Computed values

Crystal & Symmetry & System & Method & Work function Φ [eV] \\
\hline
Al$_{3}$IrMg$_{2}$ & P6$_{3}$/mmc & (10$\bar{1}$0) surface plane, 13.6 Å thick film & r2SCAN+D3(BJ)-ATM & 3.81 \\